Q: What does rMS-RPBEl give for aluminum diboride (P6/mmm, #191)?
A: The DOS within ~0.2 eV of EF is 0.126 states/eV per atom.

Q: What does DFT-LDA give for Rh₂VAl (Fm3̄m, #225)?
A: The DOS within ~0.2 eV of EF is 1.420 states/eV per atom, the mean Fermi velocity ⟨vF⟩ is 1.879 10⁵ m/s, the spin polarization near the Fermi level is 44.08 % and the highest spin moment of any atom is 0.840 μB.

Task: estimate the DFT-LDA result for Pd₂B (P6₃/mmc, #194).
Answer: DOS within ~0.2 eV of EF 0.521 states/eV per atom

Q: What does optB86b-vdW give for SiMnSe₄ (C2/m, #12) (+1% (100) biaxial strain, out-of-plane dimension fixed)?
A: The DOS within ~0.2 eV of EF is 0.242 states/eV per atom, the spin polarization near the Fermi level is -14.36 % and the highest spin moment of any atom is 2.900 μB.

Q: What does optPBE-vdW give for NbVRu₄Zn₂ (P4/mmm, #123) (uniaxial strain ε = -1% along [110])?
A: The DOS within ~0.2 eV of EF is 0.640 states/eV per atom, the elastic strain energy is 1.307 meV per atom and the uniaxial stress (tension positive) is -2.639 GPa.

Q: What does OFR2 give for ScTiCo₂ (P4/mmm, #123)?
A: The DOS within ~0.2 eV of EF is 0.417 states/eV per atom, the mean Fermi velocity ⟨vF⟩ is 4.666 10⁵ m/s, the spin polarization near the Fermi level is 65.27 % and the highest spin moment of any atom is 0.893 μB.

Q: What does TM give for HfGe (P6₃/mmc, #194)?
A: The DOS within ~0.2 eV of EF is 0.361 states/eV per atom and the mean Fermi velocity ⟨vF⟩ is 5.030 10⁵ m/s.

Q: What does r2SCAN-L give for MgAlBr₆ (Fm3̄m, #225)?
A: The DOS within ~0.2 eV of EF is 0.773 states/eV per atom.

Q: What does GGA-PBEsol give for Sr₄Ga₂Ge₂BiAs (Pm, #6) (lattice parameters set to Sr₄Al₂Ge₂BiAs values)?
A: The DOS within ~0.2 eV of EF is 0.273 states/eV per atom.

Task: estimate the BLYP result for Ti2AuNiCu2In2 (P-4m2).
Answer: DOS within ~0.2 eV of EF 0.341 states/eV per atom

Q: What does HSE give for NiPd₄Se (C2/m, #12)?
A: The DOS within ~0.2 eV of EF is 0.634 states/eV per atom.

Task: estimate the DFT-LDA result for Nb₃Si₂ (P4/mbm, #127) ((110)-plane biaxial strain: -3%).
Answer: DOS within ~0.2 eV of EF 0.712 states/eV per atom

Task: estimate the LAK result for Mg2Sc2Co (I4/mmm) (at 4 GPa).
Answer: DOS within ~0.2 eV of EF 0.289 states/eV per atom, spin polarization near the Fermi level 45.81 % and highest spin moment of any atom 1.620 μB

Task: estimate the DFT-LDA result for Sn₃CdS₄ (Pm3̄m, #221) (lattice parameters set to Sn₃ZnS₄ values).
Answer: DOS within ~0.2 eV of EF 0.165 states/eV per atom, modulus of rigidity (Hill average) 33.69 GPa, modulus of elasticity (Hill average) 88.73 GPa, second-order elastic constant C11 185.8 GPa, second-order elastic constant C12 28.20 GPa and second-order elastic constant C44 17.48 GPa

Q: What does r²SCAN give for Hf₅Pt₃ (P4/mmm, #123)?
A: The DOS within ~0.2 eV of EF is 0.571 states/eV per atom.

Task: estimate the r2SCAN+D4 result for BaMgIn₃ (I4̄m2, #119) (under 2 GPa pressure).
Answer: DOS within ~0.2 eV of EF 0.297 states/eV per atom

Q: What does LAK give for Ru₉Ni (P6̄m2, #187)?
A: The DOS within ~0.2 eV of EF is 0.859 states/eV per atom.

Q: What does rev-vdW-DF2 give for NbPt8 (I4/mmm)?
A: The DOS within ~0.2 eV of EF is 0.897 states/eV per atom.

Task: estimate the DFT-LDA result for In4NPSb2 (R3m) (+3% biaxial strain in the (0001) plane).
Answer: DOS within ~0.2 eV of EF 0.127 states/eV per atom, elastic strain energy 13.67 meV per atom and mean biaxial stress (tension positive) 2.701 GPa

Task: estimate the GGA-PBEsol result for RuCu₃Al₆ (P3m1, #156) (+2.4% [11̄00]/[0001] shear strain).
Answer: DOS within ~0.2 eV of EF 0.206 states/eV per atom, elastic strain energy 1.982 meV per atom and shear component of the stress tensor 1.780 GPa

Task: estimate the GGA-PBEsol result for Ir5Ni (P4/mmm).
Answer: DOS within ~0.2 eV of EF 1.050 states/eV per atom

Task: estimate the TM result for Co₃Pd₅ (P4/mmm, #123).
Answer: DOS within ~0.2 eV of EF 0.869 states/eV per atom, spin polarization near the Fermi level -64.22 % and highest spin moment of any atom 2.041 μB

Q: What does GGA-PBEsol give for Ba₂IrRhAs₂F₂ (P4̄m2, #115)?
A: The DOS within ~0.2 eV of EF is 0.480 states/eV per atom.

Q: What does MVS give for Mn₂CuCd (F4̄3m, #216) (lattice parameters set to Mn₂CuIn values)?
A: The DOS within ~0.2 eV of EF is 0.521 states/eV per atom, the mean Fermi velocity ⟨vF⟩ is 4.832 10⁵ m/s and the highest spin moment of any atom is 3.991 μB.